Calculated properties

## AuIr2Zn3 [P4/mmm, No. 123], zinc-site magnesium (Mg_Zn) (next to 4 Au, 4 Ir and 6 Zn), 1 in 12
optB88-vdW results
remark: doubtful: it includes the strain energy of another functional's geometry
ΔE_sub: -0.52 eV

## Cd3ZnSe3Te [Pm], In substituting for Zn, 1 in 4
r2SCAN results
ΔE_sub: 1.24 eV

## hexagonal WSi2 [P6222], La substituting for W, 1 in 9
MS-B86bl results
remark: doubtful: it includes the strain energy of another functional's geometry
ΔE_sub: 3.87 eV

## CsSnSb [P63mc], Bi substituting for Sb, 1 in 8
HSE06 results
remark: doubtful: it includes the strain energy of another functional's geometry
ΔE_sub: 0.22 eV

## hexagonal Ga2S3, gallium-site boron (B_Ga) (site 2 of 2), 1 in 12
PET-OMat-S+D3(BJ) (machine-learned potential) results
ΔE_sub: 1.05 eV

## HfPd5Al [P4/mmm], Pt substituting for Pd (12-fold site), 1 in 20
HSE06 results
ΔE_sub: -0.27 eV

## CNTi2 [P3m1, No. 156], titanium-site molybdenum (Mo_Ti) (site 1 of 6), 1 in 24
PBEsol results
remark: doubtful
ΔE_sub: 2.34 eV

## thortveitite-type In2O7Si2, silicon-site tungsten (W_Si), 1 in 6
HSE06 results
remark: doubtful: it includes the strain energy of another functional's geometry
ΔE_sub: 5.53 eV